Within HSE06, LiMnSbO (Pmma) (on the lattice of LiMnAsO) is found to have a largest single-site spin moment (m_max) of 3.339 Bohr magnetons.